| Compound | Symmetry | System | Functional | Remark | Result | experiment |
|---|---|---|---|---|---|---|
| tetragonal intermetallic Au2AgAl(1 1 0) slab | P4/mmm | 6.6 Å thin film | PET-OMat-S (machine-learned potential) | - | surface energy 0.8 J/m2 | - |
| monoclinic Ba4Zn2PNAs2 | Pm | - | PET-OMAD-S (machine-learned potential) | - | formation energy -0.8 eV/atom | - |
| rhombohedral intermetallic FeIr2Pd | R3m | - | DFT-r2SCAN | - | calculated band gap 0.0 eV | - |
| rhombohedral tin selenide (SnSe2) | R-3m | 2D form, N = 2 layers | DFT (LDA) | - | electron affinity 5.7 eV | SnSe2 (P-3m1): electron affinity 5.18 eV (n-type) |
| Sn2Ge3C | Imm2 | (100) surface, 7.8 Å film | HISS | doubtful: it includes the strain energy of another functional's geometry | surface energy 0.7 J/m2 | - |
| MgSc3Au2 | P4/mmm | (110) surface, 9.7 Å film | HISS | - | work function 3.9 eV | - |
| trigonal magnesium cadmium sulfide (MgCd2S3) | P3m1 | neutral missing Cd atom (site 1 of 2), vs. pure elements, 24 atoms/cell | WC | doubtful: it includes the strain energy of another functional's geometry | formation energy 4.3 eV | - |
| ZrTiSn2Se8 | P3m1 | - | rVV10 | - | calculated gap between filled and empty levels 0.000 eV | - |
| trigonal Nb3V2C2N3 | P3m1 | - | DFT-r2SCAN | - | lattice constant a 2.917 Å; lattice constant c 13.87 Å | - |
| hexagonal intermetallic Ca2RhZn3(10-10) slab | P63/mmc | 13.8 Å thin film | BEEF-vdW | doubtful: it includes the strain energy of another functional's geometry | surface energy 0.7 J/m2 | - |
| orthorhombic Zr5C4N(0 0 1) slab | Immm | 16.4 Å thin film | BEEF-vdW | - | density of states within about 0.2 eV of the Fermi level 0.316 states/eV per atom | - |
| tetragonal Zr3GeO8 | I-42m | O-site Si (4-fold site), 1/16 substitution | RS-DDH | - | calculated widest gap near the Fermi level 2.312 eV; calculated gap between filled and empty levels 2.312 eV | - |
| monoclinic ordered LaP0.8Sb0.2 | C2/m | - | MS-PBEl | - | density of states within about 0.4 eV of the Fermi level 0.141 states/eV per atom | - |
| orthorhombic intermetallic YScIr(0 0 1) slab | Pnma | 4.3 Å thin film | DFT-r2SCAN | - | surface energy 0.9 J/m2 | - |
| tetragonal intermetallic MgPd2Ga | P4/mmm | neutral Ga on the Mg site, vs. pure elements, 32 atoms/cell | DFT-PBEsol | - | formation energy 0.3 eV | - |
| monoclinic Ti2Si3Nb2C7 | Cm | Nb-site W (site 2 of 2), 1/6 substitution | DFT-r2SCAN | - | lattice constant a 5.584 Å; lattice constant b 3.224 Å; lattice constant c 19.06 Å; mean distance from the doped site to its 4 nearest neighbours 2.026 Å; change in volume per atom -0.566 % | - |
| tetragonal intermetallic Ir4Pt5(1 0 0) slab | I4/mmm | 4.1 Å thin film | DFT-r2SCAN | - | work function 5.3 eV | - |
| tetragonal intermetallic SrCuIn3 | I4mm | - | BEEF-vdW | - | density of states within about 0.4 eV of the Fermi level 0.433 states/eV per atom | - |
| monoclinic titanium tantalum carbide (TiTa2C2) | C2/c | C-site B, 1/12 substitution | DFT-HSE06 | - | substitution energy 0.7 eV | - |
| triclinic Pb7SnSe3Te5 | P1 | neutral missing Pb atom (site 6 of 7), 32-atom supercell | DFT-PBEsol | - | mean outward shift of the defect site's first shell of neighbours -0.034 Å; largest shift of a host atom 0.234 Å | - |
| MgZn2SSe2 | I-4m2 | - | DFT-PBEsol | without LO-TO splitting | highest zone-center phonon 339 cm-1 | - |
| tetragonal intermetallic Pt12AgZn3 | P4/mmm | neutral missing Pt atom (site 3 of 5), 32-atom supercell | DFT-r2SCAN | - | mean outward shift of the defect site's first shell of neighbours -0.050 Å; largest shift of a host atom 0.084 Å | - |
| tetragonal ordered Cd0.2Zn0.8S0.8Se0.2 | I-4m2 | Se-site P, 1/5 substitution | DFT (LDA) | doubtful: it includes the strain energy of another functional's geometry | substitution energy 2.0 eV | - |
| CsCl-type MnPd | - | Pd-site Sn, 1/16 substitution | DFT-PBEsol | not the ground state; doubtful | substitution energy 0.5 eV | - |